compound & space group & functional & remark & result \\
\hline
FrBiN2 & Fd-3m, #227 & PBEsol & - & elastic constant C11 39.90 GPa; elastic constant C12 40.04 GPa; elastic constant C44 21.02 GPa \\
Li2Zn3 & P-3m1, #164 & PET-MAD-S 1.6 (machine-learned potential) & - & elastic constant C11 43.16 GPa; elastic constant C12 50.05 GPa; elastic constant C13 15.88 GPa; elastic constant C33 82.34 GPa; elastic constant C44 -0.23 GPa \\
Cd3HgSb4P4 & R3m, #160 & MACE-MPA-0 (machine-learned potential) & - & elastic constant C11 48.96 GPa; elastic constant C12 21.75 GPa; elastic constant C13 11.02 GPa; elastic constant C33 18.78 GPa; elastic constant C44 0.45 GPa; highest zone-centre vibration of the computed cell 240.7 cm⁻¹ \\
TlHCl & I4/mmm, #139 & LDA & - & elastic constant C11 22.38 GPa; elastic constant C12 15.24 GPa; elastic constant C13 -2.23 GPa; elastic constant C33 21.90 GPa; elastic constant C44 -1.81 GPa \\
BaAl2SnO6 & P-3m1, #164 & rVV10 & doubtful: the cell is unstable against strain in DFT & elastic constant C11 114.8 GPa; elastic constant C12 105.9 GPa; elastic constant C13 125.5 GPa; elastic constant C33 279.0 GPa; elastic constant C44 79.65 GPa \\
MgScIrSn & F-43m, #216 & MACE-MPA-0 (machine-learned potential) & - & elastic constant C11 118.0 GPa; elastic constant C12 121.3 GPa; elastic constant C44 70.11 GPa \\
Rh3CuTi4 & P4/mmm, #123 & MACE-MPA-0 (machine-learned potential) & doubtful: the cell is unstable against strain in DFT & elastic constant C11 152.2 GPa; elastic constant C12 167.5 GPa; elastic constant C13 149.8 GPa; elastic constant C33 148.5 GPa; elastic constant C44 53.80 GPa \\
NbRhAg2 & P4/mmm, #123 & LDA & doubtful: the cell is unstable against strain in DFT & elastic constant C11 246.3 GPa; elastic constant C12 262.2 GPa; elastic constant C13 131.1 GPa; elastic constant C33 223.0 GPa; elastic constant C44 26.31 GPa \\
MgAl2Te4 & I422, #97 & PET-OMAD-S (machine-learned potential) & - & elastic constant C11 -28.65 GPa; elastic constant C12 88.34 GPa; elastic constant C13 17.23 GPa; elastic constant C33 85.75 GPa; elastic constant C44 5.29 GPa \\
NbIr2 & I4/mmm, #139 & PET-OMat-S (machine-learned potential) & doubtful: the cell is unstable against strain in DFT & elastic constant C11 187.0 GPa; elastic constant C12 370.6 GPa; elastic constant C13 184.0 GPa; elastic constant C33 419.6 GPa; elastic constant C44 79.01 GPa \\
In2B6N5P3 & P3m1, #156 & PET-OMat-S (machine-learned potential) & - & elastic constant C11 139.1 GPa; elastic constant C12 230.5 GPa; elastic constant C13 71.96 GPa; elastic constant C33 498.9 GPa; elastic constant C44 61.35 GPa \\
Ag2CuIn & F-43m & PET-MAD-S 1.6 (machine-learned potential) & - & elastic constant C11 142.1 GPa; elastic constant C12 74.98 GPa; elastic constant C13 57.79 GPa; elastic constant C33 160.4 GPa; elastic constant C44 16.34 GPa \\
Au2TiF6 & P-31m, #162 & AM05 & doubtful: the cell is unstable against strain in DFT & elastic constant C11 46.99 GPa; elastic constant C12 47.04 GPa; elastic constant C13 68.16 GPa; elastic constant C33 151.6 GPa; elastic constant C44 -17.11 GPa \\
W3Rh & Fm-3m, #225 & PET-OMat-S (machine-learned potential) & - & elastic constant C11 243.5 GPa; elastic constant C12 270.1 GPa; elastic constant C44 125.4 GPa \\
InGaNBi & P3m1, #156 & PET-OMAD-S (machine-learned potential) & - & elastic constant C11 96.96 GPa; elastic constant C12 55.12 GPa; elastic constant C13 25.29 GPa; elastic constant C33 91.80 GPa; elastic constant C44 0.08 GPa \\
Mn2FeGe & F-43m & HSE12 & doubtful & elastic constant C11 -43.41 GPa; elastic constant C12 95.68 GPa; elastic constant C44 40.72 GPa \\
TiWCu & I4mm, #107 & optB88-vdW & doubtful: the cell is unstable against strain in DFT & elastic constant C11 172.0 GPa; elastic constant C12 237.9 GPa; elastic constant C13 149.4 GPa; elastic constant C33 227.3 GPa; elastic constant C44 68.37 GPa \\
manganese ditelluride & P-3m1, #164 & LDA & - & elastic constant C11 84.19 GPa; elastic constant C12 24.17 GPa; elastic constant C13 32.79 GPa; elastic constant C33 55.31 GPa; elastic constant C44 17.66 GPa; Poisson's ratio (Hill average) 0.309 \\
V4CoAg & P4/mmm & SevenNet-l3i5 (machine-learned potential) & doubtful: the cell is unstable against strain in DFT & elastic constant C11 229.9 GPa; elastic constant C12 64.67 GPa; elastic constant C13 150.3 GPa; elastic constant C33 210.4 GPa; elastic constant C44 49.30 GPa \\
Mn2GaGe & Fm-3m & PET-OMat-S (machine-learned potential) & - & elastic constant C11 100.7 GPa; elastic constant C12 149.2 GPa; elastic constant C44 18.18 GPa \\
FeNi2Ge & Fm-3m, #225 & MACE-MPA-0 (machine-learned potential) & - & elastic constant C11 145.2 GPa; elastic constant C12 177.5 GPa; elastic constant C44 84.77 GPa \\
ZrW5N6 & P-3m1, #164 & PET-OMAD-S (machine-learned potential) & doubtful: the cell is unstable against strain in DFT & elastic constant C11 291.6 GPa; elastic constant C12 301.8 GPa; elastic constant C13 220.8 GPa; elastic constant C33 395.2 GPa; elastic constant C44 138.0 GPa \\
SrAg2Te2 & P-3m1, #164 & MACE-MPA-0 (machine-learned potential) & doubtful: the cell is unstable against strain in DFT & elastic constant C11 49.98 GPa; elastic constant C12 32.87 GPa; elastic constant C13 23.76 GPa; elastic constant C33 55.67 GPa; elastic constant C44 -16.95 GPa \\
ZrAuCd4 & P6/mmm, #191 & PET-OMAD-S (machine-learned potential) & - & elastic constant C11 149.6 GPa; elastic constant C12 82.13 GPa; elastic constant C13 52.56 GPa; elastic constant C33 159.1 GPa; elastic constant C44 -9.75 GPa \\
NaCa2AlS4 & I-42m, #121 & PBEsol & doubtful: the cell is unstable against strain in DFT & elastic constant C11 81.62 GPa; elastic constant C12 28.46 GPa; elastic constant C13 24.65 GPa; elastic constant C33 18.83 GPa; elastic constant C44 7.91 GPa \\
KLi2SeCl & I4mm, #107 & PBEsol & doubtful: the cell is unstable against strain in DFT & elastic constant C11 47.29 GPa; elastic constant C12 1.50 GPa; elastic constant C13 6.27 GPa; elastic constant C33 24.95 GPa; elastic constant C44 -5.61 GPa \\
ordered Rb0.5Li0.5Br & P4/nmm, #129 & PBEsol & doubtful: the cell is unstable against strain in DFT & elastic constant C11 16.87 GPa; elastic constant C12 32.38 GPa; elastic constant C13 4.83 GPa; elastic constant C33 32.42 GPa; elastic constant C44 4.66 GPa \\
SrCP2 & R-3m & PET-OMAD-S (machine-learned potential) & - & elastic constant C11 30.25 GPa; elastic constant C12 24.81 GPa; elastic constant C13 24.73 GPa; elastic constant C33 42.36 GPa; elastic constant C44 -2.16 GPa \\
V4PdZn & P4/mmm & HSE06 & doubtful: the cell is unstable against strain in DFT & elastic constant C11 374.3 GPa; elastic constant C12 94.05 GPa; elastic constant C13 109.0 GPa; elastic constant C33 304.2 GPa; elastic constant C44 51.60 GPa \\
SrCuP & F-43m, #216 & MACE-MPA-0+D3(BJ) (machine-learned potential) & doubtful: the cell is unstable against strain in DFT & elastic constant C11 97.17 GPa; elastic constant C12 39.17 GPa; elastic constant C44 -66.44 GPa \\
BaZnBiBr & R-3m, #166 & PBEsol & - & elastic constant C11 51.87 GPa; elastic constant C12 22.94 GPa; elastic constant C13 18.29 GPa; elastic constant C33 15.63 GPa; elastic constant C44 0.31 GPa \\
HfZrW2V4Ge4 & I4mm, #107 & PET-OMat-S (machine-learned potential) & - & elastic constant C11 346.7 GPa; elastic constant C12 39.13 GPa; elastic constant C13 120.3 GPa; elastic constant C33 307.5 GPa; elastic constant C44 73.90 GPa \\